[PBEsol on HSE06 geometries] AlN, complex formed by interstitial N and Al-site B, charge 0, spin 1/2, about Cs symmetry, nucleus: Al with 4 N at 1.86 to 1.88 Å, 2.93 Å from the atom with the most spin (remark: the isotropic part lacks core polarization): isotropic hyperfine parameter a for ²⁷Al = -9.21 MHz, axial part b of the aluminum-27 hyperfine interaction (A∥ = A_iso + 2b) = 0.50 MHz
[PBEsol on HSE06 geometries] sapphire (Al₂O₃), complex formed by Al-site Mg and Al-site Mg, charge +1, spin 3/2, about C1 symmetry, nucleus: Al with 6 O at 1.83 to 2.01 Å, 1.83 Å from the atom with the most spin, mean of 2 alike (remark: the ground state is unsure; the isotropic part lacks core polarization): isotropic hyperfine parameter a for ²⁷Al = -6.24 MHz, axial part b of the aluminum-27 hyperfine interaction (A∥ = A_iso + 2b) = 0.20 MHz
[r²SCAN on HSE06 geometries] rutile SnO₂, complex formed by Sn-site Ga and Sn-site Al, charge -1, spin 1/2, about Cs symmetry, nucleus: Al with 6 O at 1.87 to 2.09 Å, part of the defect, 2.09 Å from the atom with the most spin (remark: the isotropic part lacks core polarization): isotropic hyperfine parameter a for ²⁷Al = -14.0 MHz, axial part b of the aluminum-27 hyperfine interaction (A∥ = A_iso + 2b) = 0.74 MHz